Calculated properties

compound; case; theory; remark; isotropic ⁵⁵Mn hyperfine coupling a [MHz]; axial ⁵⁵Mn hyperfine coupling b (A∥ = a + 2b) [MHz]
wurtzite GaN; nitrogen vacancy paired with a manganese dopant on a gallium site, charge -1, spin 2, about C1 symmetry, nucleus: Mn with 3 N at 2.10 to 2.14 Å, part of the defect and with the most spin; DD-PBE0 on HSE06 geometries; "transition-metal guests' couplings missed their lab check; may be spin-contaminated; the orbital term is left out, and may be large"; -110; 11.5